According to HSE, monoclinic Ca-Ga compound CaGa4 (010) (space group C2/m, monoclinic) (12.1 Å film) has a calculated E_g of 0.00 eV.
At the HSE06@PBE level, rhombohedral SiO2 (10-10) (space group R32, rhombohedral) (4.6 Å film) shows a calculated E_g of 5.68 eV. As measured, bulk SiO2 (phase not stated) has a band gap of 9.0 eV (indirect).
According to HSE, a (001) film of Pt6Cu5Sb (about 12 Å thick (on the ordered crystal's own axes), with Ag for the outermost Cu) has a calculated E_g of 0.00 eV.
According to HSE, hexagonal Ti2CSb (space group P63/mmc, hexagonal) has a calculated E_g of 0.00 eV.
At the rVV10 level, monoclinic ordered GaTe0.25Se0.25S0.5 (space group Pm, monoclinic) shows a calculated E_g of 0.56 eV.
According to HSE, monoclinic Sc2SeSTe (space group Cm, monoclinic) has a calculated E_g of 0.88 eV.
According to HISS, the (100) surface of SrRhGe3 (space group I4mm) (8.8 Å film) has a calculated E_g of 0.00 eV.
According to vdW-DF2, orthorhombic rhodium oxide (Rh2O3) (space group Pbcn, orthorhombic) has a calculated E_g of 0.77 eV. Measurements on Rh2O3 (I, R-3c) find a band gap of 1.4 eV.
At the r²SCAN level, trigonal Ti-Ta-Mo compound TiTa2Mo6 (10-10) (space group P-31m, trigonal) (13.3 Å film) shows a calculated E_g of 0.00 eV.
According to DFT-LDA, the (010) surface of W2Mo (space group Cmcm) (13.3 Å film) has a calculated E_g of 0.00 eV.
At the HSE level, the (101) surface of V3Cr2Ru (space group P4/mmm) (5.5 Å film) shows a calculated E_g of 0.00 eV.
According to r²SCAN, monoclinic ordered YSc2Al1.5In0.5N5 (space group C2/m, monoclinic) has a calculated E_g of 1.41 eV.
At the r²SCAN level, monoclinic strontium calcium oxide (Sr5CaO6) (space group C2/m, monoclinic) shows a calculated E_g of 3.83 eV.
At the HSE level, a (100)-oriented surface of orthorhombic strontium lead germanide (Sr2PbGe2) (space group Cmmm, orthorhombic) (8.1 Å film) shows a calculated E_g of 0.00 eV.
At the HSEsol level, the (001) surface of NbVSi (space group Pnma) (3.9 Å film) shows a calculated E_g of 0.00 eV.
According to GGA-PBEsol, tetragonal Co-Ga-Al compound Co3Ga2Al (110) (space group P4/mmm, tetragonal) (8.0 Å film) has a calculated E_g of 0.00 eV.